Calculated properties

harmonic transition-state theory on optB88-vdW//rev-vdW-DF2 gives the reaction SiCl2N(CH3)2* → SiClN(CH3)2* + Cl* on Si-terminated ZrSi2(021) (axes c < a < b) (remark: the same calculation in rev-vdW-DF2 missed its lab check on barriers; the barrier may be too low, as DFT didn't follow the whole path) a base-10 logarithm of the forward reaction rate constant in s⁻¹ at 200 °C of 7.7, a base-10 logarithm of the forward reaction rate constant in s⁻¹ at 300 °C of 8.4, a base-10 logarithm of the forward reaction rate constant in s⁻¹ at 400 °C of 8.8 and a log10 of the reverse reaction rate per site in s⁻¹ at unit coverages and 300 °C of 5.2.

harmonic transition-state theory on optB88-vdW//rev-vdW-DF2 predicts that the reaction Ru(chd)(CO)2* → Ru(chd)(CO)* + CO* on Ru/Si-terminated CsCl-type RuSi(110) (chd: 1,3-cyclohexadiene) (remark: the same calculation in rev-vdW-DF2 missed its lab check on barriers) has a base-10 logarithm of the forward reaction rate constant in s⁻¹ at 200 °C of 10.8, a base-10 logarithm of the forward reaction rate constant in s⁻¹ at 300 °C of 11.1, a base-10 logarithm of the forward reaction rate constant in s⁻¹ at 400 °C of 11.3 and a log10 of the reverse reaction rate per site in s⁻¹ at unit coverages and 300 °C of 7.6.

harmonic transition-state theory on rev-vdW-DF2 predicts that the dissociation of adsorbed HfHCl into adsorbed HfH and Cl on the Hf/N-terminated HfN(100) surface (remark: this method missed its lab check on barriers; the program warned about an electronic state) has a base-10 logarithm of the forward reaction rate constant in s⁻¹ at 200 °C of 0.8, a base-10 logarithm of the forward reaction rate constant in s⁻¹ at 300 °C of 2.8, a base-10 logarithm of the forward reaction rate constant in s⁻¹ at 400 °C of 4.3 and a log10 of the reverse reaction rate per site in s⁻¹ at unit coverages and 300 °C of 10.5.

harmonic transition-state theory on optB88-vdW//rev-vdW-DF2 gives the reaction Ta(NH2)F3* → Ta(HF)(NH)F2* on N-terminated ε-TaN(10-11) (remark: the same calculation in rev-vdW-DF2 missed its lab check on barriers) a base-10 logarithm of the forward reaction rate constant in s⁻¹ at 200 °C of -7.0, a base-10 logarithm of the forward reaction rate constant in s⁻¹ at 300 °C of -3.2, a base-10 logarithm of the forward reaction rate constant in s⁻¹ at 400 °C of -0.5 and a 300 °C reverse rate constant, log10(k/s⁻¹) of 7.7.

harmonic transition-state theory on r2SCAN+rVV10//rev-vdW-DF2 predicts that the dissociation of adsorbed Ti(NH2)I2 into adsorbed Ti(NH)I2 and H on the N/Ti-terminated TiN(100) surface (remark: the same calculation in rev-vdW-DF2 missed its lab check on barriers) has a base-10 logarithm of the forward reaction rate constant in s⁻¹ at 200 °C of 2.9, a base-10 logarithm of the forward reaction rate constant in s⁻¹ at 300 °C of 4.6, a base-10 logarithm of the forward reaction rate constant in s⁻¹ at 400 °C of 5.8 and a log10 of the reverse reaction rate per site in s⁻¹ at unit coverages and 300 °C of 5.8.

harmonic transition-state theory on rev-vdW-DF2 gives HCO* → CO* + H* on the Mo/Si-terminated (110) surface of tetragonal MoSi2 (remark: this method missed its lab check on barriers) a base-10 logarithm of the forward reaction rate constant in s⁻¹ at 200 °C of 3.6, a base-10 logarithm of the forward reaction rate constant in s⁻¹ at 300 °C of 5.5, a base-10 logarithm of the forward reaction rate constant in s⁻¹ at 400 °C of 6.8 and a log10 of the reverse reaction rate per site in s⁻¹ at unit coverages and 300 °C of 0.8.

harmonic transition-state theory on RPBE//rev-vdW-DF2 gives CH2C(C)CC(CH)CH2(ads) → CH2C(C)CC(CH)CH(ads) + H(ads) on the Ru(10-15) surface a base-10 logarithm of the forward reaction rate constant in s⁻¹ at 200 °C of 3.1, a base-10 logarithm of the forward reaction rate constant in s⁻¹ at 300 °C of 4.8, a base-10 logarithm of the forward reaction rate constant in s⁻¹ at 400 °C of 6.1 and a log10 of the reverse reaction rate per site in s⁻¹ at unit coverages and 300 °C of 7.5.

harmonic transition-state theory on optB88-vdW//rev-vdW-DF2 gives the dissociation of Rh(acac)3* into Rh(acac)2* and acac* on Rh(111) with 5.1 preadsorbed O atoms per nm² (1.57 nm² cell, acac: acetylacetonate) (remark: the same calculation in rev-vdW-DF2 missed its lab check on clean surfaces' barriers; DFT didn't follow the whole path; may be too fast, as any rise to the separated fragments isn't counted) a base-10 logarithm of the forward reaction rate constant in s⁻¹ at 200 °C of 3.0, a base-10 logarithm of the forward reaction rate constant in s⁻¹ at 300 °C of 5.0 and a base-10 logarithm of the forward reaction rate constant in s⁻¹ at 400 °C of 6.4.

harmonic transition-state theory on r2SCAN+rVV10//rev-vdW-DF2 predicts that the surface dissociation step NHNH(ad) → 2 NH(ad) on iridium(211) (remark: the same calculation in rev-vdW-DF2 missed its lab check on barriers) has a base-10 logarithm of the forward reaction rate constant in s⁻¹ at 200 °C of 3.1, a base-10 logarithm of the forward reaction rate constant in s⁻¹ at 300 °C of 4.8, a base-10 logarithm of the forward reaction rate constant in s⁻¹ at 400 °C of 6.0, a log10 of the reverse reaction rate per site in s⁻¹ at unit coverages and 300 °C of -6.8 and a log10 of the fraction of gas-phase collisions with the surface that lead to reaction at 300 °C of 0.0.

harmonic transition-state theory on optB88-vdW//rev-vdW-DF2 gives SiI3CH3(ads) → CH3(ads) + SiI3(ads) on Si-terminated t-WSi2(112) (remark: the same calculation in rev-vdW-DF2 missed its lab check on barriers; only an estimate, as no saddle converged) a base-10 logarithm of the forward reaction rate constant in s⁻¹ at 200 °C of 0.0, a base-10 logarithm of the forward reaction rate constant in s⁻¹ at 300 °C of 2.4, a base-10 logarithm of the forward reaction rate constant in s⁻¹ at 400 °C of 4.1, a log10 of the reverse reaction rate per site in s⁻¹ at unit coverages and 300 °C of -9.4 and a log10 of the fraction of gas-phase collisions with the surface that lead to reaction at 300 °C of -7.6.

harmonic transition-state theory on r2SCAN+rVV10//rev-vdW-DF2 gives CH3CH2CH3(ads) → CH3CH2CH2(ads) + H(ads) on Al-terminated Al3Ti(110) (remark: the same calculation in rev-vdW-DF2 missed its lab check on barriers) a base-10 logarithm of the forward reaction rate constant in s⁻¹ at 200 °C of -4.5, a base-10 logarithm of the forward reaction rate constant in s⁻¹ at 300 °C of -1.6, a base-10 logarithm of the forward reaction rate constant in s⁻¹ at 400 °C of 0.3, a log10 of the reverse reaction rate per site in s⁻¹ at unit coverages and 300 °C of 3.7 and a log10 of the fraction of gas-phase collisions with the surface that lead to reaction at 300 °C of -14.4.

harmonic transition-state theory on r2SCAN+rVV10//rev-vdW-DF2 predicts that the reaction HCl* → Cl* + H* on Si-terminated TiSi(210) (axes b < c < a) (remark: the same calculation in rev-vdW-DF2 missed its lab check on barriers; the saddle is mainly another motion than the bond's breaking) has a base-10 logarithm of the forward reaction rate constant in s⁻¹ at 200 °C of 12.8, a base-10 logarithm of the forward reaction rate constant in s⁻¹ at 300 °C of 12.8, a base-10 logarithm of the forward reaction rate constant in s⁻¹ at 400 °C of 12.8, a log10 of the reverse reaction rate per site in s⁻¹ at unit coverages and 300 °C of 2.5 and a log10 of the fraction of gas-phase collisions with the surface that lead to reaction at 300 °C of 0.0.